First-principles data

Formula, Space group, System, Theory, Remark, Pairwise interaction energy ΔE_int (positive = repulsive) [eV]
Ti8MoSi3C3, "P1, triclinic", close pair, DFT (PBEsol), doubtful: the reference from which the result counts may be unsound, -0.020
Sr9YAg4Zn2, "P1, triclinic", close pair, r2SCAN+SOC, doubtful: it includes the strain energy of another functional's geometry, -0.272
K8CaSe9, "P1, triclinic", close pair, DFT (r2SCAN), doubtful, 0.005
Pt12HfIn7, "P3m1, trigonal", far pair, r2SCAN-L, doubtful: it includes the strain energy of another functional's geometry, -0.323
Ti4In9Hg, "Pm, monoclinic", close pair, hybrid DFT (HSE06), doubtful: it includes the strain energy of another functional's geometry, -0.018
BaNb6ZnO9, Pmm2, middle pair, DFT (r2SCAN), doubtful, 0.210
Pd7AuIn4, Cm, close pair, hybrid DFT (HSE06), doubtful: it includes the strain energy of another functional's geometry, 0.131
Mg7ReC12, "P1, triclinic", middle pair, r2SCAN+D3(BJ), doubtful: it includes the strain energy of another functional's geometry, -0.587